Calculated properties

r2SCAN+rVV10 predicts that Ga2AlF7 (space group Cmcm) has a net spin moment of 0.00 μB per atom.

r2SCAN+rVV10 predicts that H₃NaO₄Si (space group R-3, No. 148) (remark: without LO-TO splitting) has a highest optical phonon frequency at Γ of 2964 cm⁻¹.

HSE06 gives GeO₆TeTl (space group P312, No. 149) a computed minimum direct energy gap of 2.15 eV and a computed band gap including spin-orbit coupling of 1.73 eV.

PBEsol gives N₂OZr₂ (space group C2/c, No. 15) a formation energy per atom of -2.16 eV atom⁻¹.

derived from the study of a defect (r2SCAN, against HSE06's band edges), and from the study of self-trapping (r2SCAN, with the carrier's self-interaction removed) predicts that Ba₂ErNbO₆ (space group I4/m, No. 87) has a ΔE for replacing h⁺ with H⁺ of -1.07 eV.

r2SCAN+rVV10 gives In₂Se (space group P6₃/mmc, No. 194) a bulk modulus K of 33 GPa.

r2SCAN gives the (11-22) surface of Sc2Ga4O9 (space group P63/mcm) an E_vac − E_VBM of 7.23 eV.

r2SCAN+U predicts that Mg₂Ni₂O₉Ta₂ (space group P-3c1, No. 165) has a bulk modulus K of 179 GPa.